1. La3Y5Bi4As2Te2 (Cm): HSEsol (remark: doubtful: it includes the strain energy of another functional's geometry) energy relative to the composition-weighted average of La4Bi2AsTe and Y4Bi2AsTe in their P2/m forms 23.86 meV atom⁻¹